Calculated properties

Task: estimate the PBEsol at r2SCAN's lattice result for a substitutional carbon impurity at the oxygen site neighboring a substitutional lanthanum impurity at the zirconium site in HfZrO4 (space group #7) (polar orthorhombic phase, Hf and Zr in alternate (001) planes, charge +1, at a 4-fold site of O, C1 symmetry, local vibrational mode: the only one) (remark: its lab check passed, but had no case like this; the structure may be metastable in r2SCAN).
Answer: vibrational frequency in the harmonic approximation 871 cm⁻¹

Task: estimate the DFT-PBEsol result for a single Ru adatom on Pt(111) under 3% of biaxial tension.
Answer: energy change on swapping places with a surface atom -0.427 eV

Q: What does spin-polarized r2SCAN+rVV10 on geometries relaxed without spin give for a ferroelectric o-phase (Pca21) Hf0.5Zr0.5O2 (001) layer between two grounded O-terminated IrO2 (100) contacts (8 cation planes thick, ordered alloy, rutile IrO2 strained to fit the film, abrupt single-domain model, polarization counted from cubic fluorite, with 1/2 O added and 1/2 H added for each outermost cation at its top interface, polarized away from the top interface) (remark: the same calculation in HSE06 missed its lab check)?
A: The φBn at the interface where P points from the electrode into the film is 3.82 eV, the electron Schottky barrier height with polarization pointing toward the interface is 1.63 eV, the hole barrier height for polarization directed away from the interface is 0.80 eV and the Schottky barrier for holes ΦBp (P toward the contact) is 2.99 eV.

Q: What does HSE06 band edges on the r2SCAN+rVV10 line-up give for a short-circuited V(111)/Hf0.5Zr0.5O2(001)/V(111) capacitor with a polar Pca2_1 film (monodomain ferroelectric 8 cation layers thick, bcc V strained to be commensurate with it, ordered cation sublattice, sharp interfaces, zero of polarization at cubic fluorite) (remark: this method missed its lab check; an electrode reconstructed)?
A: The φBn at the interface where P points from the electrode into the film is 1.48 eV, the electron Schottky barrier height with polarization pointing toward the interface is 1.68 eV, the hole barrier height for polarization directed away from the interface is 4.29 eV and the Schottky barrier for holes ΦBp (P toward the contact) is 4.08 eV.

Task: estimate the PBE0-D3(BJ)//ωB97X-D3(BJ) result for gaseous NbCl4(NEtMe) (name: tetrachloro(ethylmethylamido)niobium) (remark: not checked against measurements).
Answer: ionisation energy (vertical) 9.42 eV, vertical electron affinity (VEA) 2.17 eV, adiabatic electron affinity (AEA) 2.54 eV and anion VDE 2.85 eV

Q: What does HSE06 on r2SCAN geometries give for an O atom (bonded to 4 In; 3.53 Å from the defect) at interstitial H (charge +1; as a hydroxyl; nearest metals Zn at 2.5 Å, In at 2.8 Å, In at 2.9 Å, In at 2.9 Å and In at 3.0 Å) in a-InGaZnO (In:Ga:Zn = 10:1:1) (remark: such values missed their lab check; a learned potential made the glass)?
A: The ¹⁷O quadrupole coupling constant (C_Q) is 0.71 MHz.

Task: estimate the optB86b-vdW on r2SCAN geometries result for Zn migration by the vacancy mechanism in TiSi (space group Pnma) (on Si's site, paired with a vacancy of Si, axes b < c < a) (remark: not checked against measurements).
Answer: solute–vacancy binding energy (positive = attractive) -0.03 eV

Task: estimate the DFT-r2SCAN result for one carbon atom introduced into the amorphous Ti42C17N41 structure (in one cell, at the highest saddle of the easiest endless path, with nearby atoms C 1.36, Ti 2.00, Ti 2.01, Ti 2.22 Å away) (remark: a learned potential made the glass).
Answer: q_Bader(C) -0.64 e, approximate partial atomic volume of carbon 11.3 Å^3 and largest displacement magnitude among host atoms (on C) 0.46 Å

Task: estimate the LAK on r2SCAN geometries result for a Ga atom (bonded to 4 O at 1.83 to 1.88 Å) (the higher in coupling of 2 such) in Ga-Zn-O in the amorphous phase (Ga:Zn at. ratio 1:2) (melt-quench model no. 6, without defects) (remark: such values missed their lab check; a learned potential made the glass; the sign means little, as η is near 1).
Answer: ⁷¹Ga quadrupole coupling C_Q (eQV_zz/h) 12.3 MHz

Q: What does G0W0@ωB97X-D3(BJ)//ωB97X-D3(BJ) give for gaseous tBuNHNH2 (name: tert-butylhydrazine)?
A: The binding energy of occupied level 1 counted down from the HOMO, degenerate levels counted once is 9.2 eV, the binding energy of occupied level 2 counted down from the HOMO, degenerate levels counted once is 9.9 eV, the binding energy of occupied level 3 counted down from the HOMO, degenerate levels counted once is 11.7 eV, the binding energy of occupied level 4 counted down from the HOMO, degenerate levels counted once is 12.0 eV, the binding energy of occupied level 5 counted down from the HOMO, degenerate levels counted once is 12.9 eV and the binding energy of occupied level 6 counted down from the HOMO, degenerate levels counted once is 13.0 eV.

Task: estimate the rev-vdW-DF2 result for the band of the rock of CH3 bonded to Si (the lower in wavenumber of 2 such; one mode per cell) at the reacting site after the step SiMe2(NMe2)2 → SiMe2(NMe2)* + NMe2* on bare α-Al2O3(0001) (1.4 nm² cell) (remark: not checked against measurements; other bonds also changed, which the equation doesn't show; the product may have lower forms).
Answer: surface-normal component of the infrared intensity per cell 0.9 km/mol

Task: estimate the r2SCAN ΔSCF result for an O atom (of a hydroxyl; neighbours In at 2.23 Å (which has 6 O), In at 2.27 Å (6 O), In at 2.27 Å (6 O); H at 0.972 Å; 0.97 Å from the defect) at interstitial H (charge -1; as a hydroxyl; nearest metals In at 2.6 Å, In at 2.6 Å, Ga at 2.7 Å, In at 2.7 Å and Ga at 3.0 Å) in a-InGaZnO (In:Ga:Zn = 3:2:1) (remark: a learned potential made the glass; it may ionize in a larger cell; metals trap two of the electrons, and in HSE06 such forms are almost never as stable as charge +1; without the cell's charged background, about 0.2 eV higher per unit of positive charge).
Answer: ΔEB(O 1s) with respect to the pristine-film O average 1.28 eV